PBE+D3(BJ) gives HfSeS (P-3m1) (-4.5% (0001) biaxial strain) a lattice parameter a of 3.492 Å, a lattice parameter c of 24.07 Å, a crystallographic density Dx of 7.567 g/cm³, an average distance from each atom to its closest neighbor of 2.570 Å, a d_min(S–first shell) of 2.513 Å and a distance from sulfur to the furthest atom in its first coordination sphere of 2.516 Å.
DFT-LDA predicts that Rb2O6IBr (R3m) (ε_biax = +1.5% in the (10-10) plane, all other strains zero) has a calculated direct gap Eg,dir of 2.480 eV.
DFT (PBEsol) gives Ba3In2O5Cl2 (I4/mmm) a K0 of 73 GPa.
WC gives PdAuSn8 (C222) a density of states within about 0.2 eV of the Fermi energy of 0.418 states/eV per atom.